{"formula": "ZnSeF", "sg": "C2", "xc": "r²SCAN", "enthalpy of formation [eV/atom]": -1.46}
{"formula": "FeGaCl5", "sg": "C2/c", "xc": "r2SCAN+U+rVV10", "enthalpy of formation [eV/atom]": -1.25}